Computed values

We ran HSE06 ΔSCF on r2SCAN+rVV10 geometries on a surface Hf atom (bonded to 6 O, and to Cl of the adsorbate; 3.5 Å below the adsorbate-free surface's top heavy atom) beside reacted Si2Cl6 (split into Cl5FSi2 (with F from the slab, on Hf) and Cl (on Hf)) on amorphous HfO$_{2}$ with a surface fluorine density of 6.7 nm⁻² (surface concentration Γ = 0.84 nm⁻²) (remark: its lab check passed, but had no case like this; one small patch, and a learned potential made the glass; the surface is metastable, as it has a lower form; other products may be lower; less sure for a transition metal in a compound) and found that its Hf 4f7/2 BE shift from the substrate signal is 0.35 eV.